| crystal | symmetry | method | enthalpy of formation [eV/atom] |
|---|---|---|---|
| MgNa$_{2}$Te$_{4}$Zr | P2/m, No. 10 | GGA-PBEsol | -0.89 |